Calculated properties

(0001) β-silicon nitride surface, 7.3 Å thick by PW91 (remark: doubtful: it includes the strain energy of another functional's geometry) -> specific surface energy 2.74 J m-2 [experiment: Si3N4 (phase not stated): mean surface energy = 1.8 J/m² (clean powder)]